Calculated properties

With HISS, we obtain for an O vacancy with added NH near the interface of amorphous HfO2 on amorphous In2O3 (5.4 Å into the amorphous HfO2 from interface 1) (remark: one site in one model; a metastable level in HSE06; the passivant doesn't stay bonded at the defect; a nearby site is lower; a lower state of another sort isn't counted; includes a wider rearrangement of the stack; the same calculation in HSE06 missed its lab check) a (+3/+2) charge transition level above the VBM of amorphous In2O3 of 1.90 eV and a (+2/+1) charge transition level above the VBM of amorphous In2O3 of 2.44 eV.